Computed values

[r²SCAN+rVV10] Cd(0001) on ZrO2(001) (tetragonal zirconia structure): interfacial spacing d = 2.68 Å
[r²SCAN+rVV10] TiN(001) on MgTiO3(10−14) (ilmenite structure): interfacial spacing d = 1.88 Å
[r²SCAN+rVV10] Sb(0001) on Pt-ended PtCoO2(0001) (delafossite structure): interfacial spacing d = 2.08 Å
[r²SCAN+rVV10] Rh(111) on Pd2Si(11−21) (Fe2P structure): interfacial spacing d = 1.79 Å
[r²SCAN+rVV10] Pt3Sn(111) on Si2N2O(110) (sinoite structure): interfacial spacing d = 2.27 Å
[r²SCAN+rVV10] Ti(0001) on AlF3(10−10) (rhombohedral trifluoride structure) (remark: the interface didn't stay intact): interfacial spacing d = 1.25 Å
[r²SCAN+rVV10] W(110) on MoO2(010) (tugarinovite structure): interfacial spacing d = 1.39 Å
[r²SCAN+rVV10] Cu(111) on Na2O(111) (antifluorite structure): interfacial spacing d = 2.82 Å
[r²SCAN+rVV10] Pd(111) on SrF2(110) (fluorite structure): interfacial spacing d = 2.59 Å
[r²SCAN+rVV10] Os(0001) on CaF2(111) (fluorite structure): interfacial spacing d = 2.24 Å
[r²SCAN+rVV10] W(110) on CaF2(111) (fluorite structure): interfacial spacing d = 2.25 Å
[r²SCAN+rVV10] Ag(001) on ZrO2(100) (polar orthorhombic hafnia structure): interfacial spacing d = 2.11 Å
[r²SCAN+rVV10] TiN(001) on B-ended MgB2(0001) (aluminium diboride structure): interfacial spacing d = 2.23 Å
[r²SCAN+rVV10] Pb(001) on LaInO3(100) (orthorhombic perovskite structure): interfacial spacing d = 2.34 Å
[r²SCAN+rVV10] Rh(001) on LiTaO3(10−10) (lithium niobate structure): interfacial spacing d = 1.67 Å
[r²SCAN+rVV10] Cu3Au(111) on TiO2(110) (rutile structure): interfacial spacing d = 1.82 Å